Simulation summary

crystal, system, theory, shortest bond from adsorbate Mo to surface Mo [Å], shortest bond from adsorbate O to surface Mo [Å], shortest bond from adsorbate C to surface Mo [Å], shortest bond from adsorbate H to surface Mo [Å], longest C-C bond length within the adsorbate [Å], longest Mo-O bond length within the adsorbate [Å]
MoO2(acac)2 adsorbed on Mo(321) precovered with 5.4 CO per nm², "1.67 nm² cell, acac: acetylacetonate", rev-vdW-DF2, 2.66, 1.99, 2.20, 2.03, 1.53, 2.13